Compound & Functional & d$_{min}$(adatom–W) at the saddle point of the lowest-energy hopping path [Å] & h$_{TS}$ of the easiest hop (zero at the clean surface's outermost atom) [Å] & Bader charge at the saddle point of the lowest-barrier hop [e] & Magnitude of the adatom's Hirshfeld magnetic moment (spin only) at the easiest hop's transition state [μB] \\
\hline
a single W adatom on W(110) under 1.5% of biaxial tension & r²SCAN+rVV10 & 2.39 & 1.86 & -0.17 & 0.00 \\